DFT results

* fluorinated monoclinic HfO<sub>2</sub>(-111) surface (18.3 F/nm²), surface O atom (bonded to 3 Hf; 3.2 Å below the adsorbate-free surface's top heavy atom; one of 2 alike) beside intact adsorbed SiMe3(NMe2), at a coverage of 0.76/nm²: PBEsol ΔSCF on r2SCAN+rVV10 geometries (remark: its lab check passed, but had no case like this; the surface is metastable, as it has a lower form; a bond of the surface opens) BE(O 1s) relative to E<sub>vac</sub> of the surface prior to adsorption (single-line experimental calibration) 537.53 eV, O 1s chemical shift referenced to the substrate's own O 1s line -0.30 eV
* SiBrCl<sub>3</sub> adspecies on the Si termination of Mo<sub>3</sub>Si(110): detailed balance with unit sticking on r2SCAN+rVV10//rev-vdW-DF2 (remark: the same calculation in rev-vdW-DF2 missed its lab check on binding energies; an adsorbed state has a lower form, perhaps behind a barrier) log10(k<sub>des</sub>/s⁻¹) at 200 °C 11.3, log10(k<sub>des</sub>/s⁻¹) at 300 °C 12.1, log10(k<sub>des</sub>/s⁻¹) at 400 °C 12.7
* hafnon (HfSiO<sub>4</sub>), Bi-for-Hf substitution, most stable configuration of each charge state: r²SCAN (remark: not checked against measurements) lowest eigenvalue of the elastic dipole tensor in charge state -1, with the Fermi level at the VBM (positive for lattice expansion) 21.3 eV, middle of the three eigenvalues of the elastic dipole P, charge state q = -1, Fermi level pinned at the VBM, P > 0 for expansion 21.3 eV, maximum eigenvalue of the elastic dipole tensor P<sub>ij</sub> for q = -1 and E<sub>F</sub> = E<sub>VBM</sub> (positive = expansive) 22.3 eV
* C<sub>2</sub>H<sub>6</sub>* → 2 CH<sub>3</sub>* on Co/Si-terminated CoSi(100): rev-vdW-DF2 (remark: this method missed its lab check) forward activation barrier from the adsorbed reactant 2.20 eV, transition-state energy referenced to the vapour-phase reactant 1.84 eV